Compound & Symmetry & System & measured & Functional & Result \\
\hline
yttrium oxytelluride & I4/mmm, #139 & ε_[100] = +0.8%, uniaxial & - & r²SCAN & V/N 19.3 Å³ per atom \\
RbAlC$_2$O$_6$ & R$\bar{3}$, #148 & - & - & PBEsol & lowest optical phonon frequency at Γ (imaginary shown as negative) 87.05 cm-1; average high-frequency dielectric constant 2.608; static refractive index n(0) averaged over directions 1.615; Δn (n$_e$ − n$_o$) -0.171 \\
Ni$_2$In$_2$SnSb & P$\bar{4}$m2, #115 & - & - & MACE-MPA-0 (machine-learned potential) & B$_0$ 71 GPa \\
CuHf$_2$As$_3$ & P$\bar{4}$m2, #115 & - & - & OFR2 & E$_f$ -0.72 eV per atom \\
Sr2CaBN3 & P4/mmm & - & - & PBEsol & arithmetic mean of the Voigt and Reuss shear moduli 26.09 GPa; isotropic Young's modulus in the Voigt–Reuss–Hill (VRH) scheme 70.23 GPa; elastic stiffness constant C$_{11}$ 151.3 GPa; elastic stiffness constant C$_{12}$ 40.12 GPa; elastic stiffness constant C$_{13}$ 50.44 GPa \\
BSi$_2$As & I$\bar{4}$2d, #122 & - & - & PBEsol & V/N 16.2 Å³ per atom \\
SrCu2O2 & I41/amd & +1% uniaxial strain along [001] & unstrained SrCu2O2 (tetragonal, I41/amd): band gap 3.3 eV (direct) & B1WC & calculated minimum vertical band gap 3.065 eV \\
MgCdZnS$_3$ & Imm2, #44 & - & - & PET-MAD-S 1.6 (machine-learned potential) & B$_0$ 64 GPa \\
Mg$_2$Pb$_2$SnS$_5$ & R3m, #160 & pressure: 2 GPa & - & HSE06 & V/N 21.9 Å³ per atom \\
BaSrTe$_2$O$_6$ & R$\bar{3}$, #148 & - & - & HISS & B$_0$ 49 GPa \\
HfZr$_2$GeC$_4$ & P3m1, #156 & - & - & LDA & calculated bandgap energy 0.60 eV \\
CaCd$_2$As$_2$ & P$\bar{3}$m1, #164 & - & - & PET-OMAD-S (machine-learned potential) & B$_0$ 54 GPa \\